1. aqueous Sn-O scission with H3PO4 as the etching species (Sn(OH)F2-OSn(OH)3 cluster for SnO2), microsolvated by 3 extra waters, 1 mol/L etchant, metal binds the entering ligand first: LC-ωPBE-D3(BJ)/SMD//B3LYP-D4 (remark: this method missed its lab check; no saddle was found, so a constrained structure stands in for it; includes the metal's uptake of water; the metal may hold too few waters; forms with a further bridge, which can be much lower, were left out) ΔG‡(TS2) with respect to the separated reactants for Sn–O bond scission at 25 °C -105.3 kJ/mol
2. the aqueous cleavage of the B-O bond of B(OH)2-OSi(OH)3 (a cluster model of borosilicate glass) by HF, 2 further explicit waters, etchant at 1 mol/L, associative path: DLPNO-CCSD(T)/CBS//B3LYP-D4 plus ωB97M-V/SMD solvation (remark: this method missed its lab check; in ωB97M-V/SMD it lies below a neighboring minimum, so is no barrier from that side) TS2 free energy referenced to the free reactants (H-transfer step, T = 25 °C) 41.1 kJ/mol
3. aqueous-phase B–N bond cleavage of B(NH2)(OH)–NHB(NH2)2 by molecular HF (cluster model of boron nitride), microsolvated by 3 extra waters, 1 mol/L etchant, associative route: ωB97M-V/SMD//B3LYP-D4 (remark: this method missed its lab check; in ωB97M-V/SMD it lies below a neighboring minimum, so is no barrier from that side) TS2 free energy referenced to the free reactants (H-transfer step, T = 25 °C) 10.1 kJ/mol, ΔG‡ for H transfer via TS3 measured from the separated reactants at 25 °C 9.6 kJ/mol